We ran rev-vdW-DF2//r2SCAN+rVV10 on the reaction La-O-H* + TiCl4 → La-O-TiCl3* + HCl (next cycle's ligand exchange; following O-H* + LaCp3 → O-La(C5H5)2* + CpH and then O-La(C5H5)2* + H2O → O-La(C5H5)(OH)* + CpH and then O-La(C5H5)(OH)* + H2O → O-La(OH)2* + CpH; the grafted La is bonded to two O and two OH of the surface) on α-cristobalite SiO2(101) with 4.9 single silanols per nm² (1.63 nm² cell) (remark: not checked against measurements; the starting surface has a lower form) and found that its pre-reaction adsorption energy (negative = energetically favorable) is -1.68 eV, its energy of the separated products relative to the separated reactants is -0.91 eV, its final-state energy with the by-product desorbed, referenced to the isolated reactants (best site found) is -0.93 eV, its energy of the adsorbed products relative to the separated reactants, prior to desorption is -1.22 eV and its E$_{des}$ of the gas-phase product is 0.31 eV.